DFT results

formula & space group & system & experiment & theory & heat of formation [eV atom⁻¹] \\
\hline
niccolite (NiAs) & - & - & formation enthalpy = -72 kJ/mol, or -0.373 eV/atom (hexagonal, 298 K) & DFT-r2SCAN & -0.29 \\
TbAgSn & No. 186 & - & - & DFT-r2SCAN & -0.68 \\
SnVO2 & R-3m & - & - & DFT-r2SCAN & -1.88 \\
Bi14O20(SO4) & Cm & - & - & r²SCAN+rVV10 & -1.40 \\
B2 TbZn & - & - & - & DFT-PBEsol & -0.34 \\
half-Heusler YPdBi & - & treated as non-magnetic & - & DFT-r2SCAN & -1.05 \\
In2V2O7 & No. 227 & - & - & DFT-HSE06 & -2.07 \\
K2AlH4F & No. 123 & - & - & DFT-r2SCAN & -0.92 \\
spinel CoGa2O4 & - & - & - & DFT-r2SCAN & -1.84 \\
V2GaN MAX phase & - & - & - & DFT-PBEsol & -0.90 \\
Sr3AlN3 & No. 176 & - & - & DFT-r2SCAN & -0.97 \\
ZnMn2Ti3(PO4)6 & No. 146 & - & - & DFT-HSE06 & -2.53 \\
Mn5Al & Cmmm & - & - & DFT-r2SCAN & -0.10 \\
Sr2Cu6P5 & No. 139 & - & - & DFT-r2SCAN & -0.53 \\
half-Heusler TiPtGe & No. 216 & - & - & r²SCAN+rVV10 & -0.96 \\
LiAu3In & Cm & - & - & DFT-r2SCAN & -0.37 \\